Me-amd* + BH* formation from BHN(C(CH<sub>3</sub>)(NCH<sub>3</sub>))(CH<sub>3</sub>)* on a (10-15)-oriented Ru surface, Me-amd: N,N'-dimethylacetamidinate
functional: harmonic transition-state theory on optB88-vdW//rev-vdW-DF2
remark: the same calculation in rev-vdW-DF2 missed its lab check on barriers; the barrier may be far too high, as the path may not begin at the reactant's lowest pose
log10 of the reverse reaction rate per site in s⁻¹ at unit coverages and 300 °C: 5.2